Calculated properties

[rev-vdW-DF2] Mo(C6H6)2* on C6H6-precovered Mo(110), 1.7 C6H6 nm⁻², supercell area of 1.75 nm²: minimum adsorbate–surface C–Mo distance = 2.26 Å, d_max(Mo-C) within the adsorbate = 2.53 Å, r_max(C–C), adsorbate-internal bonds = 1.49 Å